Computed values

Within r²SCAN, CaCuSn [Imm2, No. 44] (r2SCAN-optimized geometry with lattice parameters a < c < b) is found to have a product ρλ of resistivity and mean free path (constant mean free path, along a) of 16.3 ×10⁻¹⁶ Ω m², a product ρλ of resistivity and mean free path (constant mean free path, along b) of 41.6 ×10⁻¹⁶ Ω m², a product ρλ of resistivity and mean free path (constant mean free path, along c) of 38.3 ×10⁻¹⁶ Ω m² and a product ρλ of resistivity and mean free path (constant mean free path, from the conductivity's mean over directions) of 26.9 ×10⁻¹⁶ Ω m².